DFT results

AgZn2InS4 [I-42m]; r2SCAN meta-GGA; net magnetization 0.00 μB/atom
rhombohedral Rb₃TlSn₄O₆ [R3, rhombohedral]; r2SCAN meta-GGA; net magnetization 0.00 μB/atom
tetragonal SnClF₃ [I4₁/a, tetragonal]; r2SCAN meta-GGA; net magnetization 0.00 μB/atom
tetragonal tantalum arsenide [I4₁md, tetragonal]; r2SCAN meta-GGA; net magnetization 0.00 μB/atom
monoclinic Ag₂BeSiSe₄ [Pc, monoclinic]; r2SCAN+rVV10; net magnetization 0.00 μB/atom
triclinic GdZr₇O₁₅F [P1, triclinic]; PBE0 (remark: the magnetic order is undecided); net magnetization 0.29 μB/atom
cubic La₃NTe₃ [I4₁32, cubic]; r2SCAN meta-GGA; net magnetization 0.00 μB/atom
orthorhombic Lu₃Y₃Ni₂ [Amm2, orthorhombic]; r2SCAN meta-GGA (remark: the magnetic order is undecided); net magnetization 0.27 μB/atom
tetragonal CaSnSe₂ [P4/mmm, tetragonal]; r2SCAN+rVV10; net magnetization 0.00 μB/atom
tetragonal Zr₂Sn₅Te₂ [I4/mmm, tetragonal]; r2SCAN meta-GGA; net magnetization 0.00 μB/atom
triclinic GdZr₆NbO₁₆ [P1, triclinic]; r2SCAN meta-GGA (remark: the magnetic order is undecided); net magnetization 0.29 μB/atom
cubic Y₃AlBr₃ [Pm3̄m, cubic]; r2SCAN+rVV10; net magnetization 0.00 μB/atom